First-principles data

crystal  space group  system  functional  cell volume per atom [Å³/atom]
Mo$_3$S$_4$Se$_4$W  P3m1, trigonal  biaxially strained by -1% in the (0001) plane  PBE+D3(BJ)  18.2
In2TeS  Fmmm  -  r2SCAN  30.2